First-principles data

DFT (r2SCAN) predicts that yttrium nickel gallium germanide (Y$_2$Ni$_2$Ga$_7$Ge) in I4mm has a calculated density of 6.85 g/cc, an E$_{compound}$ − E$_{competing}$ phases of 16 meV per atom, an atomization energy per atom of 3.99 eV per atom and a DOS at the Fermi level of 0.31 per eV per atom.
r2SCAN+rVV10 predicts that YAlSe3 in Pm has a calculated density of 4.22 g/cc, an E$_{compound}$ − E$_{competing}$ phases of 25 meV per atom and an atomization energy per atom of 4.81 eV per atom.